First-principles data

formula, space group, measured, method, computed bandgap [eV]
TlSe-type thallium indium selenide, -, band gap 1.2 eV (indirect), an optimally tuned hybrid with spin-orbit coupling, 1.20
Sc4CoNi4Si, P4/m, -, r2SCAN, 0.00